Calculated properties

When a freestanding (100)-oriented tetragonal ZrO2 (P42/nmc) thin film with a thickness of 8 cation layers (indexed with a = 3.6 Å, b = 3.6 Å, c = 5.2 Å, coverage of 1 HF per 37 Å² on each surface) is calculated with r2SCAN on r2SCAN+rVV10 geometries (remark: not checked against measurements; rough, as the bare film leaves this phase), the mean HF uptake energy per molecule, relative to the adsorbate-free film (negative if downhill) is -1.989 eV.

We ran one-shot HSE06 on r2SCAN+rVV10 orbitals and geometries on a free-standing (111) film of 5 cation layers cut from polar orthorhombic (Pca21) HfO2 (polar axis c, with 5 H2O taken up on each face per 45 Å² cell) (remark: the same calculation in r2SCAN+rVV10 missed its lab check; includes the effect of the field from its faces' net charge) and found that its mean H2O uptake energy per molecule, relative to the adsorbate-free film (negative if downhill) is -0.898 eV.

We ran r2SCAN on r2SCAN+rVV10 geometries on a free-standing (011) film of 8 cation layers cut from polar orthorhombic (Pca21) Hf0.5Zr0.5O2 (polar axis c, Hf and Zr in alternate planes, with 2 × (OH⁻ added on the positive face and H⁺ added on the negative face) per 37 Å² cell) (remark: not checked against measurements; includes the effect of the field from its faces' net charge; rough, as the bare film leaves this phase) and found that its E(products) − E(reactants) per pair of charges put on the faces when the bare slab takes up H2O is -0.800 eV.

When the 6-cation-layer free-standing (0001) slab of hexagonal wurtzite ZnO (P63mc) (2×2 cell (36 Å²), adsorbed ion pairs at 2 per cell, Cl⁻ on the positive face, H⁺ on the negative face) is calculated with one-shot HSE06 on r2SCAN+rVV10 orbitals and geometries (remark: not checked against measurements; rough, as the bare film leaves this phase), the E(products) − E(reactants) per pair of charges put on the faces when the bare slab takes up HCl is -3.589 eV.